Q: What does DFT (r2SCAN) give for ordered Mg0.25Hg0.25Zn0.5S [#121] (temperature: 100, grain: 20)?
A: The mean lattice thermal conductivity with one isotope of each element at 100 K by the Boltzmann equation in r2SCAN is 17.28 W/(m K), the share of the heat-carrying phonons' scattering that is by four-phonon collisions at 100 K by the Boltzmann equation in r2SCAN is 13.1 % and the free path beyond which half of the heat is carried at 100 K by the Boltzmann equation in r2SCAN is 844.3 nm.